First-principles data

SiO* on Al-terminated θ-CuAl₂(001)
functional: rev-vdW-DF2
remark: this method missed its lab check
surface binding energy of the adsorbate, Eb (negative if bound): -2.64 eV
formation energy relative to H₂O(g), SiH₄(g) and H₂(g): -1.33 eV

HiPr-amd adsorbed on Si-terminated CoSi2(111), HiPr-amd: N,N'-diisopropylacetamidine
functional: rev-vdW-DF2
remark: this method missed its lab check
surface binding energy of the adsorbate, Eb (negative if bound): -1.57 eV
formation energy relative to CH₄(g), NH₃(g) and H₂(g): 5.13 eV

HCl adsorbed on bare InP(110), coverage 0.68 per nm², intact
functional: rev-vdW-DF2//r²SCAN+rVV10
remark: the same calculation in r2SCAN+rVV10 missed its lab check; at best metastable, as a reacted form is lower in r2SCAN+rVV10
adsorption energy, negative when adsorption is favourable: -0.29 eV

ZnCl₂-adsorbed hydroxylated bixbyite In₂O₃ (111) surface, 3.4 bridging OH groups/nm², undissociated, 0.56 molecules/nm²
functional: HSE06-D3//r²SCAN+rVV10
remark: not checked against measurements; a bond of the surface opens
adsorption energy, negative when adsorption is favourable: -2.60 eV

HCOOH on amorphous Al₂O₃ with 7.2 OH/nm², undissociated, 0.90 molecules/nm²
functional: HSE06-D3//r²SCAN+rVV10
remark: not checked against measurements; one small patch, and a learned potential made the glass; the surface is metastable, as it has a lower form; at best metastable, as a reacted form is lower in r2SCAN+rVV10
adsorption energy, negative when adsorption is favourable: -1.18 eV

TiCl4 adsorbed on AlN(0001), with three F for every four top Al atoms, coverage 1.00 per nm², intact
functional: ωB97M-V//r²SCAN+rVV10
remark: not checked against measurements; the slab has an unscreened polarization field; a bond of the surface opens
adsorption energy, negative when adsorption is favourable: -2.61 eV

H2O adsorbed on bare β-Si3N4(10-10), coverage 0.76 per nm², intact
functional: RPBE-D3//r²SCAN+rVV10
remark: not checked against measurements
adsorption energy, negative when adsorption is favourable: -1.20 eV

SiH2Cl2 adsorbed on hydroxylated wurtzite ZnO(10-10), with 3.0 terminal OH, 3.0 bridging OH and 3.0 H2O per nm², coverage 0.75 per nm², intact
functional: RPBE-D3//r²SCAN+rVV10
remark: not checked against measurements; at best metastable, as a reacted form is lower in r2SCAN+rVV10
adsorption energy, negative when adsorption is favourable: -0.77 eV

SiCl₃OCH₃ adsorbate on NbSi₂(101̄2), Si-terminated
functional: RPBE//rev-vdW-DF2
remark: the same calculation in rev-vdW-DF2 missed its lab check
surface binding energy of the adsorbate, Eb (negative if bound): 0.25 eV
formation energy relative to CH₄(g), H₂O(g), SiH₄(g), HCl(g) and H₂(g): -1.30 eV

Zn adatom on Cu(111)
functional: rev-vdW-DF2
remark: this method missed its lab check
surface binding energy of the adsorbate, Eb (negative if bound): -1.09 eV
ΔE_form vs. Zn(s): 0.01 eV

SiMe2(NMe2)2 adsorbed on bare β-Ga2O3(010), undissociated, 0.73 molecules/nm²
functional: ωB97M-V//r²SCAN+rVV10
remark: not checked against measurements; the surface is metastable, as it has a lower form; at best metastable, as a reacted form is lower in r2SCAN+rVV10
adsorption energy, negative when adsorption is favourable: -2.80 eV

Ta((CH3)3CN)(N(CH3)2)3 adsorbed on Al-terminated Al3Ta(110)
functional: RPBE//rev-vdW-DF2
remark: the same calculation in rev-vdW-DF2 missed its lab check
surface binding energy of the adsorbate, Eb (negative if bound): 0.32 eV
formation energy ΔEf with respect to solid tantalum and gaseous CH₄, NH₃ and H₂: 10.24 eV

SiMe3Cl adsorbed on bare β-Mo2N(001), coverage 0.69 per nm², intact
functional: r²SCAN+rVV10
remark: this method missed its lab check; the surface is metastable, as it has a lower form; at best metastable, as a reacted form is lower in r2SCAN+rVV10
adsorption energy, negative when adsorption is favourable: -0.91 eV

atomic I adsorbed on Si-terminated C54-TiSi2(111) precovered with 8.8 Br per nm², periodic surface cell of 1.36 square nanometres
functional: RPBE//rev-vdW-DF2
remark: the same calculation in rev-vdW-DF2 missed its lab check on clean surfaces; the surface itself rearranges; the layer has a lower arrangement that the search missed; the search may have missed a lower arrangement of the layer; may include a further rebuilding of the surface; the layer is metastable
surface binding energy of the adsorbate, Eb (negative if bound): -0.93 eV
adsorption energy penalty vs. the clean surface (positive = weaker binding): 1.04 eV

EtNH2 adsorbed on bare Si(100), with buckled dimers (p(2×2)), undissociated, 0.85 molecules/nm²
functional: ωB97M-V//r²SCAN+rVV10
remark: the same calculation in r2SCAN+rVV10 missed its lab check
adsorption energy, negative when adsorption is favourable: -2.13 eV

CF adsorbed on α-cristobalite SiO2(101) with 4.9 single silanols per nm², coverage 0.61 per nm², intact
functional: ωB97M-V//r²SCAN+rVV10
remark: the same calculation in r2SCAN+rVV10 missed its lab check; at best metastable, as a reacted form is lower in r2SCAN+rVV10
adsorption energy, negative when adsorption is favourable: -0.13 eV